DFT results

| formula | symmetry | theory | computed smallest direct gap [eV] |
|---|---|---|---|
| Mg<sub>6</sub>Se<sub>4</sub>TeS | Cm | r2SCAN | 2.525 |